DFT results

| Formula | Symmetry | Method | Result |
|---|---|---|---|
| Sr3LaTi4O12 | Amm2 | r2SCAN+U | worst-axis ρ0λ 43.2 ×10⁻¹⁶ Ω m²; degree of spin polarization of the current 100 % |
| Pd5CuAg4 | P4/mmm | r²SCAN | worst-axis ρ0λ 14.5 ×10⁻¹⁶ Ω m² |
| Y2Rh5InGa2 | P4/mbm | r²SCAN | worst-axis ρ0λ 29.5 ×10⁻¹⁶ Ω m² |
| BaPt2SbAs | P2_1/m | r²SCAN | worst-axis ρ0λ 66.6 ×10⁻¹⁶ Ω m² |
| Ti5Ru6Zn | Immm | r²SCAN | worst-axis ρ0λ 17.9 ×10⁻¹⁶ Ω m² |
| Ag12Zn3Ga | P4/mmm | r²SCAN | worst-axis ρ0λ 11.2 ×10⁻¹⁶ Ω m² |
| ScMg2Au2Zn2 | R-3m | r²SCAN | worst-axis ρ0λ 37.9 ×10⁻¹⁶ Ω m² |
| YPt3Ga2 | P6_3/mmc | r²SCAN | worst-axis ρ0λ 19.0 ×10⁻¹⁶ Ω m² |